Calculated properties

## CoAl (cobalt aluminide) (No. 221), stretched equally in all directions within (110), thickness unconstrained
r²SCAN results
remark: run without spin, though a magnetic state lies lower at the highest stress
in-plane normal stress along [001] at maximum stress (tension positive): 20.8 GPa
normal stress σ acting in the plane at 90° to [001], at the highest point of the stress-strain curve (σ > 0 in tension): 33.2 GPa
d_min(Co–Co) at peak stress (neighbor pairs of the unstrained lattice): 2.9 Å
longest Co–Co bond length at peak stress (bonds as defined in the unstrained crystal): 3.19 Å
d_min(Al–Al) at peak stress (neighbor pairs of the unstrained lattice): 2.9 Å
longest Al–Al bond length at peak stress (bonds as defined in the unstrained crystal): 3.19 Å

## GeTe (germanium telluride) (No. 160), polar rhombohedral structure, in biaxial tension in (11-20), equal strains in the plane, free along its normal
r²SCAN results
remark: past the first instability in r2SCAN
in-plane normal stress along [1-100] at maximum stress (tension positive): 5.59 GPa
normal stress σ acting in the plane at 90° to [1-100], at the highest point of the stress-strain curve (σ > 0 in tension): 1.61 GPa
shortest Ge–Te bond length at peak stress among bonds present in the unstrained crystal: 2.76 Å
longest Ge-Te distance at maximum stress among pairs that are neighbours in the undeformed lattice: 3.85 Å